crystal & space group & system & functional & remark & result \\
\hline
Fr2KNiF6 & I4/mmm, No. 139 & neutral interstitial H atom (H_i), cell size N_atoms = 30 & PBEsol & doubtful: the moment doesn't fit the electron count, so bands are partly filled on this k-mesh & net spin magnetic moment per cell 4.306 μB; highest spin moment of any atom 1.728 μB \\
CdZn3Sn2O8 & R-3m, No. 166 & neutral antisite Cd on the Sn sublattice (Cd_Sn), cell size N_atoms = 28 & WC & doubtful: a missing or small moment may come from starting with too little spin, or none & net spin magnetic moment per cell 0.000 μB; highest spin moment of any atom 0.000 μB \\
cubic BaZrO3 & Pm-3m & Br substituting for O, 1 in 24 & r²SCAN & doubtful & net spin magnetic moment per cell 0.248 μB; highest spin moment of any atom 0.029 μB \\
P2S7 & P-1, No. 2 & Sb incorporated on the S sublattice (Sb_S) (site 3 of 7), 1 in every 28 substituted & r2SCAN+D3(BJ) & - & net spin magnetic moment per cell 1 μB; highest spin moment of any atom 0.303 μB \\
selenium monosulfide & P2_12_12_1, No. 19 & Sb incorporated on the S sublattice (Sb_S) (site 2 of 2), 1 in every 16 substituted & r2SCAN-L & - & net spin magnetic moment per cell 1 μB; highest spin moment of any atom 0.278 μB \\
silicon dioxide & P6_322, No. 182 & Re incorporated on the Si sublattice (Re_Si), 1 in every 12 substituted & PBEsol & - & net spin magnetic moment per cell 1 μB; highest spin moment of any atom 0.474 μB \\
ZrVO4 & C2/m, No. 12 & neutral missing Zr atom (Va_Zr), cell size N_atoms = 36 & PBEsol & - & net spin magnetic moment per cell 2 μB; highest spin moment of any atom 0.512 μB \\
ordered Cs0.5Na2.5Bi & P3m1, No. 156 & neutral missing Na atom (v_Na) (next to 4 Bi, 1 Cs and 6 Na), cell size N_atoms = 32 & PBEsol & doubtful & net spin magnetic moment per cell 0.195 μB; highest spin moment of any atom 0.017 μB \\
Ba2ZrRuO6 & Fm-3m, No. 225 & neutral antisite Zr on the Ba sublattice (Zr_Ba), cell size N_atoms = 30 & HSE03 & - & net spin magnetic moment per cell 4 μB; highest spin moment of any atom 1.222 μB \\
ilmenite-type nickel titanium oxide & - & Bi incorporated on the Ti sublattice (Bi_Ti), 25% Bi substitution & PBEsol+U & not the ground state & net spin magnetic moment per cell 7 μB; highest spin moment of any atom 1.789 μB \\
MgSnP2O8 & C2/m, No. 12 & Ge incorporated on the P sublattice (Ge_P), 1 in every 6 substituted & r2SCAN+D3(BJ) & - & net spin magnetic moment per cell 1 μB; highest spin moment of any atom 0.656 μB \\
Sr2LaCoMnO7 & I4mm, No. 107 & neutral missing O atom (v_O) (next to 1 Co), cell size N_atoms = 48 & r²SCAN & doubtful & net spin magnetic moment per cell 22.01 μB \\
Mg2HgZnS4 & P3m1 & neutral F interstitial, 32-atom cell & HSE06 & doubtful & net spin magnetic moment per cell 0.000 μB; highest spin moment of any atom 0.000 μB \\
indium niobate & P2/c, No. 13 & Cu incorporated on the In sublattice (Cu_In), 12.5% Cu substitution & PBEsol & - & net spin magnetic moment per cell 2 μB; highest spin moment of any atom 0.912 μB \\
Ca2BN2F & Pnma, No. 62 & Si incorporated on the B sublattice (Si_B), 1 in every 8 substituted & PBEsol & - & net spin magnetic moment per cell 1 μB; highest spin moment of any atom 0.139 μB \\
ScGeSb3Te7 & P3m1, No. 156 & Si incorporated on the Sb sublattice (Si_Sb) (site 3 of 3), 1 in every 9 substituted & vdW-DF2 & doubtful: the moment doesn't fit the electron count, so bands are partly filled on this k-mesh & net spin magnetic moment per cell 0.558 μB; highest spin moment of any atom 0.058 μB \\